First-principles data

Crystal & Symmetry & System & Functional & Remark & Result \\
\hline
LaOs4B4 & P42/n & r2SCAN structure & r2SCAN+SOC + Boltzmann transport with a constant mean free path & the same calculation in r2SCAN missed its lab check & ordinary weak-field Hall coefficient at 295 K (negative if electron-like) (field along a) 3.74 ×10⁻¹⁰ m³/C; ordinary weak-field Hall coefficient at 295 K (negative if electron-like) (field along c) -0.635 ×10⁻¹⁰ m³/C; ordinary weak-field Hall coefficient at 295 K (negative if electron-like) (averaged over directions) 2.29 ×10⁻¹⁰ m³/C \\
CsCl-type osmium monosilicide & - & at the r2SCAN equilibrium geometry & r2SCAN + Boltzmann transport with a constant mean free path & this method missed its lab check; the mean Hall coefficient's sign depends on the scattering that is assumed; the bands' parts of the mean Hall coefficient nearly cancel, so unequal scattering could change even its sign & ordinary weak-field Hall coefficient at 295 K (negative if electron-like) -1.50 ×10⁻¹⁰ m³/C \\